Computed values

one-shot HSE06 on r2SCAN+rVV10 orbitals and geometries predicts that a Pca2_1 HfO<sub>2</sub> (111) slab in vacuum (3 cation layers) (polar axis c, with 4 × (O replaced by 2 F) on each face per 45 Å² cell) (remark: not checked against measurements) has an energy of the parent bulk crystal relative to the bulk monoclinic (P21/c) phase of 71.9 meV per cation.
HSE06 on r2SCAN+rVV10 geometries predicts that a Pca2_1 ZrO<sub>2</sub> (001) slab in vacuum (2 cation layers) (polar axis c, with 2 H2O taken up on each face per 27 Å² cell) (remark: not checked against measurements) has an energy of the parent bulk crystal relative to the bulk monoclinic (P21/c) phase of 62.7 meV per cation.